Computed values

r2SCAN+rVV10 gives MgInGaSe4 (No. 82) (absolute temperature 600 K) a cutoff frequency for 50% of the phonon heat transport of 32 cm^-1 and a cutoff frequency for 90% of the phonon heat transport of 64 cm^-1.